Computed values

ωB97M-V//ωB97X-D3(BJ) gives the gas-phase electron-impact dissociative ionization e + SeCl(SH) → SeCl⁺ + SH + 2e (remark: not checked against measurements) a thermochemical threshold at 0 K of 11.68 eV.
PBE0-D3(BJ)//ωB97X-D3(BJ) gives the gas-phase dissociative electron attachment e⁻ + TaCl4(NHMe) → TaCl3(NHMe) + Cl⁻ (remark: not checked against measurements) a thermochemical threshold at 0 K of 0.32 eV.